DFT results

At the GW (G0W0 from r²SCAN) level, GaAuScLi (F-43m, #216) shows a computed band gap of 0.6 eV.

According to PBEsol, ZnMg<sub>3</sub>O<sub>4</sub> (P4/nmm, #129) ((001) in-plane biaxial strain of -0.75%) has a volume of 9 Å³/atom.

At the HISS level, SnGe (P-6m2, #187) shows a volume of 28 Å³/atom.

At the r2SCAN level, Hf2NbRh6Zn3 (Immm) (-1.5% uniaxial strain along [010]) (remark: without LO-TO splitting) shows a top optical phonon of 225 cm-1.

According to PBEsol, AlFe<sub>3</sub>V<sub>2</sub> (P4/mmm, #123) has an energy of formation of -0.3 eV/atom.

At the r2SCAN level, L10 IrV shows a density of states within about 0.2 eV of the Fermi level of 1.018 states/eV per atom and a mean Fermi velocity of 4.639 10⁵ m/s.

According to r²SCAN+rVV10, TiSTe (P-6m2, #187) has a volume of 23 Å³/atom.

At the r2SCAN level, VNb<sub>3</sub>Si<sub>2</sub>C<sub>2</sub> (P3m1, #156) shows a volume of 13 Å³/atom.

According to HSE06, Al<sub>2</sub>MoTi<sub>2</sub> (C2/m, #12) has a computed band gap of 0.0 eV.

As measured, unstrained MgSiO3 (enstatite, Pbca) has a band gap of 8.8 eV (300 K, normal-incidence specular reflectance). According to M06, MgSiO<sub>3</sub> ilmenite (+1.5% uniaxial strain parallel to [1-100]) has a computed band gap of 9.0 eV.

At the rev-vdW-DF2 level, PtZr<sub>3</sub>S<sub>4</sub>Se<sub>2</sub>Te<sub>2</sub> (P1, #1) shows a computed band gap of 0.3 eV.

At the r2SCAN level, PdTaGeSi (Pmn2<sub>1</sub>, #31) shows a volume of 16 Å³/atom.